{"formula": "ZrPd3Ge2", "sg": "Pmc21", "case": "Ti_Zr defect, site fraction 1/4", "xc": "r²SCAN+SOC", "remark": "doubtful: it includes the strain energy of another functional's geometry", "energy of substitution [eV]": 0.6}
{"formula": "HfTaNbC3", "sg": "P4mm", "xc": "r²SCAN+SOC", "average DOS within approximately ±0.4 eV of the Fermi level [states/eV per atom]": 0.287}
{"formula": "Ga3N2As", "sg": "P3m1", "case": "Si_Ga defect (site 3 of 6), site fraction 1/18", "xc": "DFT-r2SCAN", "cell parameter a [Å]": 3.454, "c lattice constant [Å]": 17.02, "average of the 4 shortest interatomic distances from the doping site [Å]": 1.829, "change in average atomic volume [%]": -0.029}
{"formula": "AuAs2F12", "sg": "P-1", "case": "Se_F defect (site 5 of 6), site fraction 1/24", "xc": "DFT (LDA)", "remark": "doubtful: it includes the strain energy of another functional's geometry", "energy of substitution [eV]": 2.7}